First-principles data

r2SCAN predicts that tetragonal InCo$_{2}$Np$_{2}$ (P4/mbm) has a real permittivity ε′ at 633 nm of -2.1 and an Im(ε) at 633 nm of 23.

r2SCAN gives hexagonal InScLu (P6$_{3}$/mmc) a real permittivity ε′ at 633 nm of -3.2 and an Im(ε) at 633 nm of 17.